Computed values

| formula | system | method | remark | result |
|---|---|---|---|---|
| amorphous HfO2 surface bearing 6.7 OH groups per nm² | reaction C2H5S2* → C2H4S + S* + H* at a full inhibitor layer of 1,2-ethanedithiol (bound by ethanedithiol + OH* → C2H5S2* + H2O; 3.3 per nm²), A = 1.19 nm² per cell | r2SCAN+rVV10 | this method missed its lab check on layers' densities and losses; one patch of a glass that a learned potential made | ΔE‡ 2.26 eV; reaction energy excluding product desorption 1.03 eV; ΔEr (gaseous product desorbed) 1.77 eV; gaseous product desorption energy 0.75 eV |
| clean TiN(100) surface | reaction 2 SiC4H11O3* → SiC4H12O3* + C4H9 + SiHO3* at a full inhibitor layer of butyltrihydroxysilane (bound by Si(nBu)(OH)3 → SiC4H11O3* + ½ H2; 5.6 per nm²), A = 1.78 nm² per cell | r2SCAN+rVV10 | this method missed its lab check on layers' densities and losses; other bonds change too | ΔE‡ 3.27 eV |